Computed values

Formula  Symmetry  Case  Functional  Remark  Result
Ba2ZnO3  C2/c, no. 15  Va_Zn center, in the growth that favours it most  r2SCAN with HSE06 band edges  further charges may be stable  formation energy with Fermi level at valence band top (charge +1) 1.80 eV; formation energy with Fermi level at valence band top (charge 0) 2.76 eV; formation energy with Fermi level at valence band top (charge -1) 3.69 eV; formation energy with Fermi level at valence band top (charge -2) 4.86 eV
Bi6MgO8(SO4)2  C2, no. 5  Va_Bi center, site 4c at 0.16 0.58 0.99, in the growth that favours it most  r2SCAN with HSE06 band edges  -  formation energy with Fermi level at valence band top (charge +2) 1.67 eV; formation energy with Fermi level at valence band top (charge +1) 2.62 eV; formation energy with Fermi level at valence band top (charge 0) 3.66 eV; formation energy with Fermi level at valence band top (charge -2) 6.79 eV; formation energy with Fermi level at valence band top (charge -3) 8.49 eV
MgHg2CdTe4  I-42m, no. 121  Co_Mg center, in the growth that favours it most  r2SCAN+rVV10 with HSE06 band edges  -  formation energy with Fermi level at valence band top (charge +3) 1.16 eV; formation energy with Fermi level at valence band top (charge +2) 1.04 eV; formation energy with Fermi level at valence band top (charge 0) 0.33 eV; formation energy with Fermi level at valence band top (charge -1) 1.51 eV
Ba3Al3As5  R-3c, no. 167  Co_Al center, site 18e at 0.27 0 0.25, in the growth that favours it most  r2SCAN+rVV10 with HSE06 band edges  -  formation energy with Fermi level at valence band top (charge +2) 1.30 eV; formation energy with Fermi level at valence band top (charge 0) 0.97 eV; formation energy with Fermi level at valence band top (charge -1) 1.47 eV; formation energy with Fermi level at valence band top (charge -2) 2.79 eV; formation energy with Fermi level at valence band top (charge -3) 5.00 eV; formation energy with Fermi level at valence band top (charge -4) 7.62 eV
ScSbSe3  P21/m, no. 11  Zr_Sc center, in the growth that favours it most  r2SCAN+rVV10 with HSE06 band edges  -  formation energy with Fermi level at valence band top (charge +1) 0.12 eV; formation energy with Fermi level at valence band top (charge 0) 0.94 eV; formation energy with Fermi level at valence band top (charge -1) 1.79 eV; formation energy with Fermi level at valence band top (charge -2) 2.67 eV; formation energy with Fermi level at valence band top (charge -3) 3.91 eV
Cd3ZnS4  P-43m, no. 215  Pr_Cd center, in the growth that favours it most  r2SCAN with HSE06 band edges  -  formation energy with Fermi level at valence band top (charge +1) -0.58 eV; formation energy with Fermi level at valence band top (charge 0) 1.73 eV
distorted perovskite CaHfS3  -  Al_Hf center, in the growth that favours it most  r2SCAN with HSE06 band edges  further charges may be stable  formation energy with Fermi level at valence band top (charge +3) -0.17 eV; formation energy with Fermi level at valence band top (charge +1) 1.25 eV; formation energy with Fermi level at valence band top (charge -1) 1.88 eV
MgAl2TiO6  R3  Al vacancy, site 3a at 0 0 0.71, in the growth that favours it most  r2SCAN with HSE06 band edges  further charges may be stable  formation energy with Fermi level at valence band top (charge 0) 5.79 eV; formation energy with Fermi level at valence band top (charge -1) 7.07 eV; formation energy with Fermi level at valence band top (charge -2) 8.44 eV; formation energy with Fermi level at valence band top (charge -3) 10.53 eV
stannite Cu2ZnSiTe4  -  Mg_Cu center, in the growth that favours it most  r2SCAN+rVV10 with HSE06 band edges  further charges may be stable  formation energy with Fermi level at valence band top (charge +1) 0.41 eV; formation energy with Fermi level at valence band top (charge 0) 1.42 eV
Cd4Te3Se  Pmm2, no. 25  Te_i center, in the growth that favours it most  r2SCAN+rVV10 with HSE06 band edges  -  formation energy with Fermi level at valence band top (charge +2) 1.25 eV; formation energy with Fermi level at valence band top (charge +1) 1.33 eV; formation energy with Fermi level at valence band top (charge 0) 1.50 eV
HgZnS2  Pmn21, no. 31  Zn_Hg center, in the growth that favours it most  r2SCAN with HSE06 band edges  -  formation energy with Fermi level at valence band top (charge 0) -0.08 eV
β-Si3N4  P63/m, no. 176  P_N center, site 6h at 0.33 0.3 0.25, in the growth that favours it most  r2SCAN with HSE06 band edges  further charges may be stable  formation energy with Fermi level at valence band top (charge +4) 2.93 eV; formation energy with Fermi level at valence band top (charge +3) 2.41 eV; formation energy with Fermi level at valence band top (charge +2) 2.10 eV; formation energy with Fermi level at valence band top (charge +1) 2.13 eV; formation energy with Fermi level at valence band top (charge 0) 3.09 eV; formation energy with Fermi level at valence band top (charge -1) 8.38 eV
Ba2Ge2Te5  Pna21  I on Te's site, site 4a at 0.08 0.7 0.55, in the growth that favours it most  r2SCAN+rVV10 with HSE06 band edges  -  formation energy with Fermi level at valence band top (charge +1) -0.19 eV; formation energy with Fermi level at valence band top (charge 0) 0.89 eV; formation energy with Fermi level at valence band top (charge -1) 2.04 eV
Be2Sn2As3P  C2, no. 5  Al_Sn center, in the growth that favours it most  r2SCAN with HSE06 band edges  -  formation energy with Fermi level at valence band top (charge 0) 0.81 eV; formation energy with Fermi level at valence band top (charge -1) 0.84 eV
rock-salt BaS  Fm-3m  interstitial Ba, in the growth that favours it most  r2SCAN+rVV10 with HSE06 band edges  further charges may be stable  formation energy with Fermi level at valence band top (charge +2) -1.86 eV; formation energy with Fermi level at valence band top (charge +1) 1.05 eV
Sr2CaP2  Ibam, no. 72  Ca_i center, in the growth that favours it most  r2SCAN+rVV10 with HSE06 band edges  further charges may be stable  formation energy with Fermi level at valence band top (charge +2) -0.64 eV; formation energy with Fermi level at valence band top (charge +1) 1.14 eV; formation energy with Fermi level at valence band top (charge 0) 2.98 eV
Ca2V2O7  C2/m, no. 12  N_O center, site 2c at 0 0 0.5, in the growth that favours it most  r2SCAN with HSE06 band edges  -  formation energy with Fermi level at valence band top (charge +3) -2.55 eV; formation energy with Fermi level at valence band top (charge +2) -1.73 eV; formation energy with Fermi level at valence band top (charge -1) 5.00 eV
Al5C3N  P63/mmc, no. 194  N_Al center, site 4f at 1/3 2/3 0.05, in the growth that favours it most  r2SCAN with HSE06 band edges  further charges may be stable  formation energy with Fermi level at valence band top (charge 0) 5.74 eV; formation energy with Fermi level at valence band top (charge -1) 7.63 eV; formation energy with Fermi level at valence band top (charge -2) 9.10 eV; formation energy with Fermi level at valence band top (charge -3) 10.76 eV; formation energy with Fermi level at valence band top (charge -4) 12.45 eV
KHfS2F  P21/m, no. 11  Va_Hf center, in the growth that favours it most  r2SCAN with HSE06 band edges  -  formation energy with Fermi level at valence band top (charge -4) 11.97 eV
KCu2NbSe4  Ama2, no. 40  K_Cu center, site 4b at 0.25 0.39 0.25, in the growth that favours it most  r2SCAN+rVV10 with HSE06 band edges  -  formation energy with Fermi level at valence band top (charge 0) 1.86 eV
β-MoSi2  P6222  Ge on Si's site, in the growth that favours it most  r2SCAN with HSE06 band edges  -  formation energy with Fermi level at valence band top (charge 0) 0.39 eV; formation energy with Fermi level at valence band top (charge -2) 2.33 eV
Hg2(AsO4)F  C2/c  Si on As's site, in equilibrium with the phases into which the crystal would decompose  r2SCAN with HSE06 band edges  further charges may be stable  formation energy with Fermi level at valence band top (charge 0) 2.60 eV; formation energy with Fermi level at valence band top (charge -1) 3.34 eV
BaAs2  Pc  Ge on As's site, site 2a at 0.11 0.49 0.24, in the growth that favours it most  r2SCAN+rVV10 with HSE06 band edges  -  formation energy with Fermi level at valence band top (charge +1) 1.15 eV; formation energy with Fermi level at valence band top (charge 0) 1.12 eV; formation energy with Fermi level at valence band top (charge -1) 1.16 eV
Sm3Au3Bi4  I-43d, no. 220  H_i center, in the growth that favours it most  r2SCAN+rVV10 with HSE06 band edges  -  formation energy with Fermi level at valence band top (charge +1) 1.12 eV; formation energy with Fermi level at valence band top (charge 0) 1.79 eV; formation energy with Fermi level at valence band top (charge -1) 2.62 eV